Calculated properties

According to PBE0-D3(BJ) on r²SCAN+rVV10 geometries, the reaction Si-C + H2 → Si-H + H-C of one molecule with one Si-C bond in hydrogenated amorphous silicon carbonitride (SiCN:H) with 21% H (modelled as Si46N32C26H28) (lowest found in a search over such bonds) (remark: barely checked against measurements; the glass is a bond-switching model; this glass's gap and easiest reactions may be those of defects; probably about 0.2 eV too low, to judge by coupled cluster on molecules) has a transition-state energy (relative to the free gas and the empty glass) of 1.26 eV.

At the PBEsol ΔSCF on r²SCAN+rVV10 geometries level, a Cl atom (in Cl3Ti; bonded to Ti; one of 2 alike) of the adsorbed product of the step O-H* + TiCl4 → O-TiCl3* + HCl on hydroxylated SnO2(110) surface of rutile carrying 4.7 terminal plus 4.7 bridging OH per nm² (coverage 0.78 × 10¹⁴ cm⁻²) (remark: not checked against measurements; the product may have lower forms) shows a core-level Cl 2p3/2 binding-energy shift (relative to Cl bonded to Ti in gaseous TiCl4) of -2.83 eV.

At the HSE06 on r²SCAN geometries level, an O atom (bonded to 2 In and 1 Zn; 3.66 Å from the defect) at an O vacancy with one H 3.9 Å away (charge +1; as H on metal; the missing O was bonded to 1 In and 3 Zn; the metals nearest to the vacant site are Zn at 2.0 Å, Zn at 2.1 Å, Zn at 2.4 Å, In at 2.5 Å and In at 3.0 Å) in amorphous mixed oxide of indium, gallium and zinc in the atomic proportions 3:1:1 (remark: such values missed their lab check; a learned potential made the glass) shows a quadrupole coupling C_Q of ¹⁷O of 4.94 MHz.

According to r²SCAN+rVV10 with HSE06 band edges, substitutional Cr on the Cd site (CrCd) in sphalerite-type CdTe (each chemical potential set to the energy per atom of the pure element) (remark: not checked against measurements) has a formation energy with Fermi level in mid gap of 1.17 eV and a most stable charge with Fermi level in mid gap of 0.00 e.